Computed values

| Formula | Symmetry | Case | Theory | Remark | Result |
|---|---|---|---|---|---|
| Ge₃Si | P6₃mc, no. 186 | substitutional gallium on the germanium site (GaGe) (next to 4 Ge), 1 out of 24 | WC | doubtful: it includes the strain energy of another functional's geometry | ΔE_sub 0.14 eV |
| 2H-tungsten disulfide | - | neutral tungsten vacancy (VW), tungsten-rich, 24 atoms/cell | vdW-DF-cx | doubtful: it includes the strain energy of another functional's geometry | defect formation enthalpy ΔHf 6.33 eV |
| (001) MgMnGe surface | P4/nmm, no. 129 | film 19.3 angstroms in thickness | PBE+D2 | - | calculated band gap 0.00 eV |
| (110) Mg₃Zn₂O₅ surface | I4/mmm, no. 139 | film 4.3 angstroms in thickness | r2SCAN meta-GGA | - | E_vac − E_CBM 2.70 eV |
| InGaTe₂ | R3̄m, no. 166 | neutral indium self-interstitial (Inᵢ), 28-atom cell, μi = μi(pure element) | DFT (PBEsol) | doubtful | defect formation enthalpy ΔHf 1.73 eV |
| Al₂AsBi | P3m1, no. 156 | neutral arsenic-on-aluminum antisite defect (AsAl) (next to 1 As and 3 Bi), 36-atom cell, μi = μi(pure element) | DFT (PBE) | - | defect formation enthalpy ΔHf 1.06 eV |
| MgCdZn2O4 | Pm | - | DFT-LDA | - | calculated largest energy gap near the Fermi level 0.569 eV; calculated energy separation between the highest filled and lowest empty states 0.569 eV |
| Hf₂Zr₃N₅ | C2/m, no. 12 | neutral nitrogen vacancy (VN) (site 3 of 3), 30-atom cell, μi = μi(pure element) | DFT (PBEsol) | - | defect formation enthalpy ΔHf 3.53 eV |
| (100) GaAl₂N₂As surface | I4̄m2, no. 119 | film 6.8 angstroms in thickness | DFT (PBEsol) | - | calculated band gap 0.00 eV |
| NaLiNb₂O₆ | R3, no. 146 | - | mBJ | - | calculated largest energy gap near the Fermi level 3.880 eV; calculated energy separation between the highest filled and lowest empty states 3.880 eV |
| (0001) Mg₃Au surface | P6₃/mmc, no. 194 | film 4.3 angstroms in thickness | DFT (PBE) | - | surface formation energy 0.82 J/m2 |
| (112̄0) IGZO surface | R3m, no. 160 | film 5.0 angstroms in thickness | HSE06@PBE | - | IP 7.18 eV |
| (100) LaAgAl₃ surface | I4mm, no. 107 | film 6.6 angstroms in thickness | r²SCAN+SOC | doubtful: it includes the strain energy of another functional's geometry | surface formation energy 1.23 J/m2 |
| LiIrAl2 | Fm-3m | neutral Ir vacancy, 32-atom cell, from the pure elements | PET-OMat-S (machine-learned potential) | - | defect formation enthalpy ΔHf 3.12 eV |
| Cu₇AgCd₄ | Amm2, no. 38 | - | r2SCAN meta-GGA | doubtful: it includes the strain energy of another functional's geometry | ΔH_mix relative to Cu₂Cd (P63/mmc) and Ag₂Cd (P63/mmc) 18.17 meV atom⁻¹ |
| 3R-molybdenum diselenide | - | 2D sheet, 1-layer slab | rVV10 | - | E_vac − E_CBM 3.85 eV |